Calculated properties

| Crystal | Space group | System | Theory | Remark | Result |
|---|---|---|---|---|---|
| Janus WSSe (Se-W-S from bottom to top) on monolayer WSe2 with AbA BaB stacking | - | atomic planes listed from the bottom, A/B/C for anions, layers strained to share one in-plane unit cell | rev-vdW-DF2 | not checked against measurements; sensitive to the choice of valence shells | interlayer distance between facing atomic planes 3.188 angstrom |
| InP (space group F-43m) doped with 3.1×10²⁰ cm⁻³ Be occupying 1.56% of the In sublattice | - | non-SOC calculation, ordered array of charge-neutral dopants, undoped r2SCAN+rVV10 cell parameters | TASK on r2SCAN geometries | the same calculation in HSE06 missed its lab check | computed doping-induced change in the separation of the host-like conduction and valence band edges -0.003 eV |
| O vacancy with added N near the amorphous Al2O3/amorphous InGa3Zn2O8 interface | - | z = 0.7 Å into amorphous Al2O3, with z = 0 at interface 1 | HISS | one site in one model; the same calculation in HSE06 missed its lab check | ε(0/-1) − E_VBM, a-InGa3Zn2O8 2.78 eV |
| isolated Ag adatom at a close-packed step edge of Cu(100) | - | - | transition-state theory on RPBE with r2SCAN+rVV10's prefactor | the same calculation in r2SCAN+rVV10 missed its lab check on barriers; the prefactor is assumed, and may be tenfold off | step-edge exchange rate per path for adatom descent at 25 °C 4.7 s⁻¹; step-edge exchange rate per path for adatom descent at 100 °C 1100 s⁻¹; step-edge exchange rate per path for adatom descent at 250 °C 500000 s⁻¹; step-edge exchange rate per path for adatom descent at 400 °C 1.5e+07 s⁻¹ |
| reaction RuF* → Ru* + F* on Ru/Si-terminated CsCl-type RuSi(110) | - | - | harmonic transition-state theory on optB88-vdW//rev-vdW-DF2 | the same calculation in rev-vdW-DF2 missed its lab check on barriers | log10(k1/s⁻¹), forward step, T = 200 °C 4.9; log10(k1/s⁻¹), forward step, T = 300 °C 6.2; log10(k1/s⁻¹), forward step, T = 400 °C 7.1; log10 of the reverse rate constant in s⁻¹ at 300 °C, per site at unit coverages 6.5 |
| one Xe atom on free-standing monolayer h-BN with a six-atom hole (one ring) whose 6 rim atoms each carry one H | - | activated complex for permeation | r2SCAN+rVV10 | within the noise | imaginary wavenumber along the reaction path (frozen sheet) 44 cm⁻¹ |
| wurtzite AlN with Zn on 8.33% of the cation sites and Sn on 8.33% of the cation sites | - | stress-free, one quasi-random Al40Zn4Sn4N48 cell | HSE06 hybrid DFT | this method missed its lab check | computed band-gap energy (counting any defect levels) 3.56 eV |
| native oxide of molybdenum, modeled as amorphous MoO3 with 4.1 OH per nm² | - | reaction O-H* + HfCl4 → O-HfCl3* + HCl, in-plane cell area 1.46 nm² | r2SCAN+rVV10 | not checked against measurements; one patch of a glass that a learned potential made | reaction energy to the adsorbed products, relative to the separated reactants -0.78 eV; reaction energy including product desorption, relative to the separated reactants -0.17 eV; by-product desorption energy 0.61 eV |
| supported Ta_6 cluster on bare m-HfO2(-111) | - | minimum-energy configuration found, non-reacted with the surface | DFT (PBEsol) | the same calculation in r2SCAN+rVV10 missed its lab check | E/atom above the bulk metal 2.21 eV; E_bind per atom, free-atom reference (positive = stable) 6.72 eV; energy required to break up into separate 3- and 3-atom clusters on the surface 3.13 eV |
| Ir | Fm-3m | complex of substitutional Al_Ir with off-centre O_Ir, supercell of 108 sites, pair distance 2.89 Å, ideal sites 2.72 Å apart, 1 shared host neighbour, O with 3 neighbouring Ir | r2SCAN meta-GGA | - | minimum O-Ir distance 2.00 angstrom; off-center displacement of O 1.09 angstrom |
| GaF3(01-12) slab with one more GaF3 unit | - | reaction Ga(acac)* + 2 F* → GaF2(acac)(g) at the added Ga atom (originally bonded to 6 F), 2.01 nm² slab cell | HSE06-D3(BJ)//r2SCAN+rVV10 | not checked against measurements | E_des of the etch product 2.17 eV |
| diamond cubic Si | Fd-3m | Ge on Si's site next to a vacancy of Si, net spin 1 μB at charge +1 and 0 μB at charge 0 | r2SCAN meta-GGA | the spin is unsure; a lower electronic state was found; such barriers missed their lab check, and real ones can be far lower | classical hole trapping barrier from configuration-coordinate potential energy curves, defect charge 0 before capture 0.04 eV |